First-principles data

Crystal & System & Theory & Remark & Result \\
\hline
α-cristobalite SiO$_2$(101) surface with 2.4 OSi(CH3)3 and 2.4 OH groups per nm² & surface C atom (bonded to 3 H, and to O of the adsorbate; 1.3 Å below the adsorbate-free surface's top heavy atom) beside reacted RuO4 (turned into CH3O4Ru (with CH3 from the slab, on Si)), at a coverage of 0.61/nm² & r2SCAN+rVV10 & one of several forms of this termination; other products may be lower & length of the shortest carbon–hydrogen bond 1.09 angstrom; d$_{max}$(C–H) 1.10 angstrom; r(C_surf–O_ads) 1.42 angstrom \\
Ru(0001) slab with an ordered (2×2) overlayer of O adatoms in threefold hcp positions (¼ monolayer) & C atom (bonded to 3 H and Al; one of 2 alike) of intact adsorbed AlHMe2, at a coverage of 0.99/nm² & r2SCAN+rVV10 & partly dissociated, with a bond stretched by over 18%; at best metastable, as a reacted form is lower & length of the shortest carbon–hydrogen bond 1.09 angstrom; d$_{max}$(C–H) 1.10 angstrom; interatomic distance between bonded C and Al atoms 1.96 angstrom; z coordinate relative to the highest non-hydrogen atom of the slab without adsorbate 2.3 angstrom \\